Formula, Symmetry, Functional, Remark, net spin moment [μ_B/atom]
In5B6Se6, P-1, r2SCAN meta-GGA, -, 0.00
TmCuO2, R-3m, r2SCAN+U, 4f moments left out, 0.00
ZnIn3AsSe4, "R3m, No. 160", r2SCAN+rVV10, -, 0.00
AcC2, "I4/mmm, No. 139", r2SCAN meta-GGA, -, 0.00
CsScSe2, "R-3m, No. 166", r2SCAN+rVV10, -, 0.00
KSrLa3Te10, I4mm, rev-vdW-DF2, -, 0.00
Pb8Bi, "I4/mmm, No. 139", r2SCAN meta-GGA, -, 0.00
LiAgIn2Te4, I-42m, r2SCAN meta-GGA, -, 0.00
YbGa2N2, P63/mmc, r2SCAN meta-GGA, -, 0.00
Au4Al3, "R-3m, No. 166", r2SCAN meta-GGA, -, 0.00
ZnTlAlSiAs4, "I-4, No. 82", r2SCAN+rVV10, -, 0.00
Ni3PdO8, "R-3m, No. 166", r2SCAN meta-GGA, -, 0.00
Re2B, P63/mmc, optB86b-vdW, -, 0.00
Ag2CdGa12Te20, R3, r2SCAN+rVV10, -, 0.00
ScNbC2, "P63/mmc, No. 194", r2SCAN meta-GGA, -, 0.00
NaTaSe2, P63/mmc, HSE06 hybrid DFT, -, 0.00